formula & theory & n(Cu 3d) per atom summed over filled states & Cu 3d-band center vs. VBM (occupied states) [eV] & n(Sb 5s) per atom summed over filled states & Sb 5s-band center vs. VBM (occupied states) [eV] & n(Sb 5p) per atom summed over filled states & n(S 3p) per atom summed over filled states \\
\hline
skinnerite (Cu$_3$SbS$_3$) & r2SCAN & 9.8 & -2.24 & 1.8 & -9.03 & 2.5 & 4.8 \\